{"compound": "Mg2SiSe4", "space_group": "P-3m1", "method": "HSE", "onset of strong absorption (10 per μm) [eV]": 4.160, "reflectance at 589 nm [%]": 18.26, "refractive index at 589 nm": 2.493, "extinction coefficient at 589 nm": 0.001, "refractive index at 193 nm": 2.651, "extinction coefficient at 193 nm": 1.538}